Q: What does PBEsol give for S at the Σ5 (310)[001] symmetric tilt grain boundary in fcc Rh (one solute atom per 0.91 nm²) (remark: the same calculation in r2SCAN missed its lab check)?
A: The E_seg,min (from a bulk Rh substitutional site, negative if bound) is -1.90 eV.

Q: What does r2SCAN give for interfacial W in the Rh(111)/SiO2(0001) coincidence interface (crystalline SiO2, α-quartz structure, O-terminated) (solute on the most compressed Rh site, one per 0.81 nm², 13:4 cell match, 13.9° rotation, SiO2 strain -1.5% and -1.5%) (remark: not checked against measurements; an idealized interface, with no sites tried inside the SiO2)?
A: The dopant or impurity segregation energy, bulk Rh substitutional site as zero (negative if trapped) is -1.13 eV.

Q: What does r2SCAN give for interfacial Co in the Rh(111)/Si3N4(0001) coincidence interface (beta polymorph of Si3N4) (solute on the most compressed Rh site, one per 1.56 nm², 25:3 cell match, 30° rotation, Si3N4 strain 2% and 2%) (remark: not checked against measurements; an idealized interface, with no sites tried inside the Si3N4)?
A: The dopant or impurity segregation energy, bulk Rh substitutional site as zero (negative if trapped) is -0.23 eV.

Task: estimate the r2SCAN result for F at the coincidence interface of Rh(111) with Si-terminated 3C-SiC(111) (substituting for Rh 0.9 Å from the interface plane, one solute atom per 0.75 nm², matched at 4:3 surface cells, rotated by 30°, SiC strained by 0.7% and 0.7%) (remark: not checked against measurements; an idealized interface, with no sites tried inside the SiC).
Answer: dopant or impurity segregation energy, bulk Rh substitutional site as zero (negative if trapped) -0.74 eV

Q: What does r2SCAN give for Si at the Rh(111)/TiN(111) coincidence interface with Ti-terminated TiN (areal solute density 1/1.00 nm⁻², commensurate 16:13 surface cells, θ = 13.9°, ε(TiN) = -0.4%, -0.4%) (remark: not checked against measurements; an idealized interface, with no sites tried inside the TiN)?
A: The E_seg,min (from a bulk Rh substitutional site, negative if bound) is 0.03 eV.

Task: estimate the r2SCAN result for Ni at the Rh(111)/α-Al2O3(0001) coincidence interface with Al-terminated α-Al2O3 (solute on the most compressed Rh site, one per 0.75 nm², 3:1 cell match, 30° rotation, Al2O3 strain -2.2% and -2.2%) (remark: not checked against measurements; an idealized interface, with no sites tried inside the Al2O3; the cell's two interfaces act on each other across the thin layer; the host has moments that may be an artifact).
Answer: dopant or impurity segregation energy, bulk Rh substitutional site as zero (negative if trapped) -0.26 eV